{"formula": "hexagonal CoNiP", "sg": "P-62m", "xc": "SevenNet-0 (machine-learned potential)", "wavenumber of the lowest-lying optical phonon at the Brillouin zone centre (negative if imaginary) [cm⁻¹]": -83.98}